hexagonal SiSn (space group P63mc) by r2SCAN meta-GGA => average volume per atom 27.2 Å^3/atom
orthorhombic Ta2Mo3 (space group Fmmm) by MACE-MPA-0 (machine-learned potential) => wavenumber of the lowest-lying optical phonon at the Brillouin zone centre (negative if imaginary) 72.57 cm⁻¹